Simulation summary

Calculations on AlN(0001) with OH (θ = 3/4) and H2O (θ = 1/4) coadsorbed on separate top-layer Al atoms with r2SCAN ΔSCF on r2SCAN+rVV10 geometries (remark: its lab check passed, but had no case like this; the slab has an unscreened polarization field; the surface is metastable, as it has a lower form; its calibration, in a metal, may not carry over) yield an Al 2p3/2 binding energy (interior line, about 5 Å deep, referenced to the vacuum level, calibrated to one measured line) of 78.52 eV.

With r2SCAN ΔSCF on r2SCAN+rVV10 geometries, we obtain for a surface Al atom (bonded to 3 O, and to Cl of the adsorbate; 0.2 Å above the adsorbate-free surface's top heavy atom; one of 2 alike) beside intact adsorbed SiH2Cl2 on clean α-Al2O3(0001) surface (coverage 0.73 × 10¹⁴ cm⁻²) (remark: its lab check passed, but had no case like this; its calibration, in a metal, may not carry over; at best metastable, as a reacted form is lower) an E_B(Al 2p3/2) (adsorbate-free surface E_vac = 0, calibrated to one experimental line) of 78.91 eV.